Calculated properties

CaCd in No. 62 was studied in HISS, where its bulk modulus equals 29 GPa.
AgAlCd2Se4 in No. 8 was studied in PET-OMat-S (machine-learned potential), where its bulk modulus equals 44 GPa.
Within PET-OMat-S (machine-learned potential), CuFePt6 in No. 123 is found to have a bulk modulus of 197 GPa.
BiCu2LaO4 in No. 164 was studied in DFT (r2SCAN), where its bulk modulus equals 110 GPa.
Al6CoLa in No. 123 (on the lattice of LaCoGa6) was studied in hybrid DFT (HSE06), where its bulk modulus equals 101 GPa.
Within SevenNet-l3i5 (machine-learned potential), Br2Cl2MgRb2 in No. 139 is found to have a bulk modulus of 17 GPa.
Within PET-OMat-S (machine-learned potential), Ba6Au3Sb2As in C2/c is found to have a bulk modulus of 31 GPa.
Within DFT (r2SCAN), CdHg2MgS4 in No. 25 (on the lattice of MgCdHg2Se4) is found to have a bulk modulus of 31 GPa.
Within DFT-PBEsol, AgAl2Pd6 in No. 69 is found to have a bulk modulus of 177 GPa.
La4Li4SiGe3 in C2 was studied in PET-MAD-S 1.6 (machine-learned potential), where its bulk modulus equals 50 GPa.
Within EAM (force field), CoCuNi2Pt4 in No. 99 is found to have a bulk modulus of 214 GPa.
Within DFT (r2SCAN), Nb3P4Ti in No. 25 is found to have a bulk modulus of 144 GPa.